DFT-r2SCAN predicts that LaMg2Ni9 (10-11) in R-3m, No. 166 has an electron work function of 3.24 eV.
r2SCAN0 predicts that Ba16InZr3O24 in P1, No. 1 has a formation energy of -2.94 eV atom⁻¹.
r2SCAN+rVV10 predicts that orthorhombic FeSe2 has a net spin moment of 0.00 μ_B/atom.
r2SCAN+rVV10 predicts that CsH2S3 in P1, No. 1 has an average volume per atom of 25.5 Å³/atom.